PET-OMat-S (machine-learned potential) run on Ti₆NiAl [No. 200] finished: v_L (polycrystal) = 5.957 km/s, transverse sound velocity v_t of the polycrystalline aggregate = 3.041 km/s, Θ_D (elastic) = 403.7 K